{"compound": "D03-ordered Fe₃Al", "system": "+2.4% equibiaxial strain in (111)", "method": "HSE06", "theoretical band gap [eV]": 0.0, "experiment": "unstrained Fe3Al (Fm-3m): band gap 0 eV (metallic, no gap)"}